Computed values

hafnium triselenide (HfSe3) (P2_1/m, #11) / r2SCAN meta-GGA / V/N 25 Å³ per atom
MgGa2GeN4 (I-42m, #121) / G₀W₀@r²SCAN (with r²SCAN's spin-orbit coupling added) / calculated offset of the smallest direct gap above the band gap in G0W0 with SOC 0.00 eV
potassium metaantimonate (KSbO3) (R-3, #148) / AFQMC on cohesion (with the RPA's size correction) / E_coh (AFQMC) 4.14 eV atom⁻¹ / correlation fraction of the cohesive energy (E_coh^corr/E_coh) 51 %
monazite-type calcium selenate (P2_1/c, #14) / r2SCAN meta-GGA / elastic shear modulus 34 GPa / elastic modulus 87 GPa
PdPt2Zn8 (Immm) / r2SCAN meta-GGA / lowest zone-centre optical mode frequency 31 cm⁻¹ / highest Γ-point phonon frequency without LO–TO splitting 209 cm⁻¹
V2MoSnH (vanadium molybdenum tin hydride) (Ama2, #40) / r2SCAN meta-GGA / E_form -0.1 eV atom⁻¹
MnRhGe (manganese rhodium germanide) (Ima2, #46) / r2SCAN meta-GGA / elastic shear modulus 63 GPa / elastic modulus 167 GPa
BiGeTe3 (P-31m) / G₀W₀@HSE06 with spin-orbit coupling / signed inversion gap at the G0W0 level (negative when bands are inverted) 0.30 eV / classification margin from one-shot GW 0.30 eV
vanadium monoxide (VO) (Pmmn, #59) / HSE06 hybrid DFT / calculated minimum direct energy gap 3.59 eV / ρ_calc 5.64 g/cm³ / energy above the convex hull of competing phases -39 meV atom⁻¹ [experimental value: VO (rock-salt, Fm-3m): density 5.758 g/cm³ (287 K)]
V3Ga2C (vanadium gallium carbide) (P4_132, #213) / r2SCAN meta-GGA / ρ_calc 7.02 g/cm³ / energy above the convex hull of competing phases 27 meV atom⁻¹ / cohesive energy 5.02 eV atom⁻¹ / N(EF) 0.46 per eV per atom
Nb3GaC2 (P63/mmc) / r2SCAN meta-GGA / ρ_calc 7.73 g/cm³ / energy above the convex hull of competing phases -11 meV atom⁻¹ / cohesive energy 6.87 eV atom⁻¹ / N(EF) 0.26 per eV per atom
(001) Hg2GeSe4 surface (I-4, #82) / r²SCAN+rVV10 / γ_surf 0.4 J m-2